First-principles data

When LaNbO4 [Cmmm] is calculated with GGA-PBE, the electron band mass is 0.77 m_e.